DFT results

[WC] HfZrAg2 [P4mm]: formation energy from the elements = -0.16 eV atom⁻¹
[PET-OMat-S (machine-learned potential)] Nb2PtNi [I4/mmm]: formation energy from the elements = -0.40 eV atom⁻¹
[SCAN+rVV10] LuSbO4 [C2/m] (remark: doubtful: it includes the strain energy of another functional's geometry): formation energy from the elements = -2.55 eV atom⁻¹
[GAM] Cs5CuO2Te [P4/mmm]: formation energy from the elements = -0.86 eV atom⁻¹